First-principles data

[r2SCAN+rVV10] CsAgCuVTe4 (space group Pna21): calculated density = 5.59 g/cm³, formation energy with respect to competing phases = 32 meV per atom, cohesive energy of the solid = 3.39 eV atom⁻¹
[DFT-r2SCAN] rhombohedral Al14SiTa2Zn3 (space group R-3m): calculated density = 5.12 g/cm³, formation energy with respect to competing phases = 112 meV per atom, cohesive energy of the solid = 3.80 eV atom⁻¹, electronic density of states at the Fermi level N(EF) = 0.42 per eV per atom
[r2SCAN+rVV10] tetragonal CuMg2ScTe4 (space group I-42m): calculated density = 4.37 g/cm³, formation energy with respect to competing phases = 119 meV per atom, cohesive energy of the solid = 3.61 eV atom⁻¹
[DFT-r2SCAN] ZrO (space group C2/m): calculated density = 6.52 g/cm³, formation energy with respect to competing phases = 208 meV per atom, cohesive energy of the solid = 6.96 eV atom⁻¹, electronic density of states at the Fermi level N(EF) = 0.18 per eV per atom
[r2SCAN+U] VO2F (space group Cmm2): calculated density = 3.01 g/cm³, formation energy with respect to competing phases = 59 meV per atom
[DFT-r2SCAN] YCo2Ge (space group Pnma): calculated density = 7.19 g/cm³, formation energy with respect to competing phases = 191 meV per atom, cohesive energy of the solid = 4.67 eV atom⁻¹, electronic density of states at the Fermi level N(EF) = 0.49 per eV per atom
[r2SCAN+U] Ba3LaTi4O12 (space group Im-3m): calculated density = 6.15 g/cm³, formation energy with respect to competing phases = 0 meV per atom, electronic density of states at the Fermi level N(EF) = 0.15 per eV per atom
[r2SCAN+rVV10] Ba2WO4(O2) (space group P21/c): calculated density = 5.74 g/cm³, formation energy with respect to competing phases = 96 meV per atom, cohesive energy of the solid = 5.92 eV atom⁻¹
[DFT-r2SCAN] rhombohedral Ba4O6Zr (space group R-3c): calculated density = 6.05 g/cm³, formation energy with respect to competing phases = 53 meV per atom, cohesive energy of the solid = 5.91 eV atom⁻¹
[DFT-r2SCAN] Rb2SiO3 (space group P63/m): calculated density = 2.80 g/cm³, formation energy with respect to competing phases = 166 meV per atom, cohesive energy of the solid = 4.78 eV atom⁻¹
[r2SCAN+rVV10] BeCoSbS2 (space group Pca21): calculated density = 5.39 g/cm³, formation energy with respect to competing phases = 83 meV per atom, cohesive energy of the solid = 4.22 eV atom⁻¹
[DFT-r2SCAN] tetragonal As2Be8GeSe7Si2 (space group P-4m2): calculated density = 4.17 g/cm³, formation energy with respect to competing phases = 18 meV per atom, cohesive energy of the solid = 4.05 eV atom⁻¹
[DFT-r2SCAN] hexagonal GaZn5 (space group P-6m2): calculated density = 7.31 g/cm³, cohesive energy of the solid = 1.65 eV atom⁻¹, electronic density of states at the Fermi level N(EF) = 0.188 per eV per atom
[DFT-r2SCAN] cubic Os2Si (space group Fm-3m): calculated density = 15.26 g/cm³, cohesive energy of the solid = 6.75 eV atom⁻¹, electronic density of states at the Fermi level N(EF) = 1.078 per eV per atom
[r2SCAN+rVV10] cubic In8Mg3Pt4 (space group Pm-3m): calculated density = 10.22 g/cm³, formation energy with respect to competing phases = 177 meV per atom, cohesive energy of the solid = 3.78 eV atom⁻¹, electronic density of states at the Fermi level N(EF) = 0.21 per eV per atom
[DFT-r2SCAN] monoclinic AsGeLiO5 (space group C2/m): calculated density = 4.55 g/cm³, formation energy with respect to competing phases = 116 meV per atom, cohesive energy of the solid = 4.45 eV atom⁻¹
[DFT-r2SCAN] triclinic B4Hg3O10Sr (space group P1): calculated density = 5.97 g/cm³, formation energy with respect to competing phases = 91 meV per atom, cohesive energy of the solid = 5.06 eV atom⁻¹
[DFT-r2SCAN] Ra2TiO4 (space group P21/c): calculated density = 7.05 g/cm³, formation energy with respect to competing phases = -49 meV per atom, cohesive energy of the solid = 5.90 eV atom⁻¹
[DFT-r2SCAN] hexagonal C5Mo3SiZr3 (space group P6_3mc): calculated density = 7.30 g/cm³, formation energy with respect to competing phases = 96 meV per atom, cohesive energy of the solid = 6.92 eV atom⁻¹, electronic density of states at the Fermi level N(EF) = 0.28 per eV per atom
[DFT-r2SCAN] trigonal P2SSc3 (space group P-3m1): calculated density = 3.43 g/cm³, formation energy with respect to competing phases = 10 meV per atom, cohesive energy of the solid = 5.52 eV atom⁻¹, electronic density of states at the Fermi level N(EF) = 0.24 per eV per atom
[rev-vdW-DF2] Föppl-structure dilithium peroxide: calculated density = 2.34 g/cm³, formation energy with respect to competing phases = -40 meV per atom; vs measured: density 2.3 g/cm³
[r2SCAN+rVV10] NaMnHTe (space group P-6m2): calculated density = 4.46 g/cm³, cohesive energy of the solid = 2.79 eV atom⁻¹
[DFT-r2SCAN] orthorhombic Ir2Sn2Zn (space group Pcca), without spin polarization: calculated density = 12.70 g/cm³, cohesive energy of the solid = 4.62 eV atom⁻¹, electronic density of states at the Fermi level N(EF) = 0.352 per eV per atom
[DFT-r2SCAN] hexagonal neodymium(III) nitride (NdN) (space group P6_3mc): calculated density = 6.57 g/cm³, formation energy with respect to competing phases = 64 meV per atom; vs measured: NdN (cubic, Fm-3m): density 7.69 g/cm³ (theoretical density)